Computed values

r2SCAN+rVV10//rev-vdW-DF2 predicts that solid Ru(C14H16) (C14H16 has SMILES CC(CCc1ccc[cH-]1)c1ccc[cH-]1) (molecular crystal, space group P21/c, 4 formula units per primitive cell, hypothetical packing copied from the Fe analogue) (remark: the same calculation in rev-vdW-DF2 missed its lab check on differences between like compounds) has a static sublimation energy without vibrational contributions of 111.2 kJ mol⁻¹ and a ΔH_subl at 298 K (est., static energy less 2RT) of 106.2 kJ mol⁻¹. HSE06-D3(BJ)//r2SCAN+rVV10 predicts that the etch step (*Si)SiF3 + *Ge-F → *Si + *Ge + SiF4(g) (SiF4 leaving, with a neighbour's F; once the site has reacted with 2 F2) on F-terminated Si0.5Ge0.5(100)-(2×1) surface with one F per dimer atom (at a site where one Si atom starts bonded to F at 1.56, F at 1.59, F at 1.60, Si at 2.34 Å, 1.22 nm² cell) (remark: r2SCAN+rVV10 missed its lab check on barriers; one random arrangement of the alloy) has a barrier height of 0.76 eV and a reverse activation barrier relative to an intermediate of 1.14 eV.